Q: What does PET-MAD-S 1.6 (machine-learned potential) give for Pt5InP (P4/mmm) (+0.5% isotropic strain within the (110) plane)?
A: The cell volume per atom is 16 Å^3/atom.

Task: estimate the r2SCAN result for Fe2Co3Pt3 (Fmmm) (lattice fixed to that of Fe2Co3Ni3).
Answer: DOS near EF (about ±0.2 eV) 0.564 states/eV per atom and maximum local spin moment 2.954 Bohr magnetons

Q: What does r2SCAN+rVV10 give for AlBSb2 (P-6m2) (remark: doubtful: it includes the strain energy of another functional's geometry)?
A: The ΔEf is 0.9 eV/atom.

Q: What does r2SCAN+D3(BJ) give for Bi (P4/nmm) (remark: doubtful)?
A: The DOS near EF (about ±0.2 eV) is 0.546 states/eV per atom, the Fermi-surface average of vF is 14.17 10⁵ m/s and the energy difference ΔE with respect to the C2/m phase is -11.89 meV atom⁻¹.

Q: What does PBEsol give for CuCoPtNi (Pmmm)?
A: The magnetization M is 0.7 Bohr magnetons per atom.

Q: What does PBEsol give for YZr2Ni3Al3 (Ima2)?
A: The calculated bandgap energy is 0.0 eV.

Q: What does PBE give for Li6BSi2 (P-62m) (on the lattice of Ti6BSi2)?
A: The average nearest-neighbor distance is 2.502 Å and the average distance from the Li site to the atoms in its nearest-neighbour shell is 2.722 Å.

Task: estimate the PBEsol result for MgTeO4 (Cmcm).
Answer: total (electronic + ionic) dielectric constant 8

Q: What does GFN1-xTB (tight binding) give for wurtzite GaAs (P6_3mc) (-1% isotropic strain within the (10-10) plane)?
A: The E(ε) − E(0) is 1.694 meV atom⁻¹ and the half-trace of the in-plane stress tensor (compression negative) is -1.158 GPa.

Q: What does MACE-MPA-0 (machine-learned potential) give for IrNi3Si8 (Cmmm)?
A: The cell volume per atom is 14 Å^3/atom.

Q: What does PBEsol give for a 2D sheet of WSeTe?
A: The lattice parameter a is 3.380 Å, the unit-cell edge length b is 5.829 Å, the average nearest-neighbor distance is 2.584 Å, the geometric thickness (center to center of the outermost atoms) is 3.769 Å, the d_min(W–first shell) is 2.522 Å and the longest center-to-vertex distance in the W coordination polyhedron is 2.712 Å.

Q: What does r2SCAN give for Co2NiSi6 (P-3m1)?
A: The DOS near EF (about ±0.2 eV) is 0.213 states/eV per atom.

Task: estimate the rSCAN result for GaAl2P3 (I-4m2) (+2% biaxial (100) strain at constant perpendicular cell length).
Answer: calculated direct band gap 2.097 eV

Q: What does LDA give for Li8SnO6 (P63cm)?
A: The theoretical density is 3.200 g/cm3, the average nearest-neighbor distance is 1.909 Å, the lattice parameter a is 5.534 Å, the lattice parameter c is 10.57 Å and the average nearest-neighbor distance at the 4-coordinate Sn site is 1.947 Å.

Q: What does PBE+U give for ilmenite-type MnNiO3 (-2.4% isotropic strain within the (11-20) plane)?
A: The magnetization M is 0.2 Bohr magnetons per atom.
In the lab, unstrained MnNiO3 (ilmenite, R-3) shows a saturation moment per atom of 0.14 μB (approximate, per formula unit).

Task: estimate the PBEsol result for Ba2RuTaO6 (P4/mmm).
Answer: DOS near EF (about ±0.2 eV) 0.306 states/eV per atom, spin polarization around the Fermi energy -29.76 % and maximum local spin moment 0.772 Bohr magnetons